Within ωB97M-V/C-PCM//B3LYP-D4, the aqueous cleavage of the Si-Ge bond of Si(OSiH3)(GeH3)2-GeH3 (a cluster model of SiGe under its native oxide) by HF (3 further explicit waters, etchant at 1 mol/L, associative path) (remark: this method missed its lab check) is found to have a relative Gibbs energy of the pre-reactive complex (25 °C, separated reactants as zero) of 37.3 kJ/mol, a relative Gibbs free energy of TS1 (Si-F bond forming and 2 H transfers, 25 °C, separated reactants set to zero) of 76.9 kJ/mol, a ΔG_IM relative to the sum of the isolated reactants (adduct intermediate, T = 25 °C) of 79.8 kJ/mol, a Gibbs free energy ΔG at 25 °C of the second transition state, in which the Si–Ge bond breaks and H is transferred, referenced to infinitely separated reactants of 92.0 kJ/mol and a Gibbs free energy of the product complex relative to the separated reactants at 25 °C of -44.3 kJ/mol.
dissociative electron attachment to gas-phase AlH3(THF) yielding H and AlH2(THF)⁻ as a loosely bound ion–neutral complex (thf: tetrahydrofuran) was studied in ωB97M-V//ωB97X-D3(BJ) (remark: not checked against measurements), where its thermodynamic threshold (T = 0 K) equals 3.29 eV.
antipolar orthorhombic (Pbca) ZrO2 with Gd on 6.25% of the cation sites and F on 3.12% of the anion sites (stress-free, one quasi-random Zr30Gd2O62F2 cell) was studied in HSE06 on r2SCAN+rVV10 geometries (remark: not checked against measurements; 4f levels left out), where its computed E_g (counting any defect levels) equals 5.45 eV.
Within LAK on r2SCAN geometries, an O atom (bonded to 4 Zn; 3.52 Å from the defect) at interstitial H (charge +1; as a hydroxyl; nearest metals Zn at 2.3 Å, Zn at 2.4 Å, Zn at 2.4 Å, Zn at 2.6 Å and Zn at 2.6 Å) in a-In-Zn-O (cation ratio In:Zn = 1:3) (remark: such values missed their lab check; a learned potential made the glass; the sign means little, as η is near 1) is found to have a ¹⁷O QCC (C_Q) of -1.39 MHz.
Within PBEsol ΔSCF on r2SCAN+rVV10 geometries, a C atom (bonded to O and 2 C) of intact adsorbed hexafluoroacetylacetone (enol) on a-InGaZnO4 functionalized with OH at 6.9 groups/nm² (adsorbate coverage of 0.86 per nm²) (remark: its lab check passed, but had no case like this; one small patch, and a learned potential made the glass; the surface is metastable, as it has a lower form; at best metastable, as a reacted form is lower; a bond of the surface opens) is found to have a BE(C 1s) relative to E_vac of the surface prior to adsorption (single-line experimental calibration) of 291.50 eV.
an isolated Tc⁰–Bi⁰ atom pair (lowest electronic state found, head-on collision, vs. center-of-mass energy) was studied in scalar-relativistic ωB97M-V (remark: not checked against measurements), where its distance of closest approach r_0 at E = 300 eV equals 1.005 Å, its distance of closest approach r_0 at E = 1000 eV equals 0.752 Å and its distance of closest approach r_0 at E = 3000 eV equals 0.550 Å.
The Frank partial bounding an extrinsic stacking fault in GaP in F-43m ((111) stacking fault bounded by 1/3⟨111⟩ partials running along ⟨110⟩, minimum-energy core found, arrayed dipoles with a core-to-core spacing of 19 Å) was studied in DFT (r2SCAN) (remark: not checked against measurements), where its prelogarithmic energy factor equals 0.384 eV/Å and its volume change per unit dislocation length, Ga/P core average equals 1.7 Å³/Å.
Within detailed balance with unit sticking on r2SCAN+rVV10//rev-vdW-DF2, CH3CH2CHCH2 adsorbed on Ir(111) (remark: the same calculation in rev-vdW-DF2 missed its lab check on binding energies) is found to have a log10(k_d/s⁻¹) for desorption at 200 °C of 0.5, a log10(k_d/s⁻¹) for desorption at 300 °C of 3.5 and a log10(k_d/s⁻¹) for desorption at 400 °C of 5.6.
Within ωB97M-V//ωB97X-D3(BJ), the gas-phase dissociative electron attachment e⁻ + Ru(allyl)Br(CO) → RuBr(CO) + allyl⁻ (remark: not checked against measurements; a ground state's spin is unsure) is found to have a thermodynamic threshold (T = 0 K) of 2.68 eV.
the conversion of adsorbed Ti(NH3)F to adsorbed Ti(NH2)(HF) on the N/Ti-terminated TiN(100) surface was studied in harmonic transition-state theory on optB88-vdW//rev-vdW-DF2 (remark: the same calculation in rev-vdW-DF2 missed its lab check on barriers; only an estimate, as no saddle converged; a reactant or product has no intact minimum), where its lg(k_fwd/s⁻¹) at 200 °C equals -4.6, its lg(k_fwd/s⁻¹) at 300 °C equals -1.4 and its lg(k_fwd/s⁻¹) at 400 °C equals 0.9.
the gas-phase dipolar dissociation e⁻ + BH(NH3) → BH⁻ + NH3⁺ + e⁻ was studied in B2GP-PLYP-D3(BJ)//ωB97X-D3(BJ) (remark: not checked against measurements; a ground state's spin is unsure), where its thermodynamic threshold (T = 0 K) equals 10.56 eV.
Within rev-vdW-DF2//r2SCAN+rVV10, the etch step (*Ge)2(*SiH)GeH + Cl2(g) → (*Ge)2GeHCl + *SiHCl (Cl2 breaking the Ge-Si dimer bond) on (100)-(2×1) Si0.5Ge0.5 with one H on each dimer atom (1.22 nm² supercell) (remark: r2SCAN+rVV10 missed its lab check on barriers; a lower path may exist; one random arrangement of the alloy) is found to have an activation barrier relative to the adsorbed state of 0.18 eV, a TS energy relative to separated reactants of -0.08 eV, a reverse reaction barrier of 2.95 eV and an overall barrier (largest rise from any state to a later one) of 0.18 eV.